Simulation summary

According to HSE06 on r²SCAN geometries, an In atom (bonded to 5 O; to 6 O without the defect; 3.68 Å from the defect) at interstitial H (charge +1; as a hydroxyl; nearest metals Ga at 2.5 Å, In at 2.7 Å, Zn at 3.0 Å, In at 3.2 Å and Ga at 3.6 Å) in amorphous InGaZnO4 (cooled at 270 K/ps) (remark: such values missed their lab check, which had only other elements; a learned potential made the glass; the sign means little, as η is near 1) has a C_Q (e²qQ/h) of ¹¹⁵In of 200 MHz.